First-principles data

trigonal AlGa2N2P (P3m1), N-site O (site 4 of 4), 1 in every 12 substituted by DFT (PBE) → substitution energy -1.10 eV